First-principles data

* ordered Cu2ZnSiSe0.5S3.5 in No. 6: optB88-vdW (remark: doubtful: it includes the strain energy of another functional's geometry) energy of mixing from Cu2ZnSiS4 and Cu2ZnSiSe4 in the Pmn21 structure 5.295 meV/atom